Calculated properties

formula & symmetry & case & theory & result \\
\hline
CsRu$_2$P$_2$ & I4/mmm, #139 & - & HSE06 & volume per atom 23 Å³ per atom \\
(010)-oriented CdZnS$_2$ surface & Pna2$_1$, #33 & 11.9 Å film & HSE06 & E$_{surf}$ 0.4 J/m^2 \\